Computed values

| Formula | Symmetry | Method | Remark | Energy of mixing ΔE_mix (reference states: La3YO6 and Lu3YO6, both in space group Pm) [meV atom⁻¹] |
|---|---|---|---|---|
| La2LuYO6 | Pm | r2SCAN meta-GGA | doubtful: it includes the strain energy of another functional's geometry | 10.14 |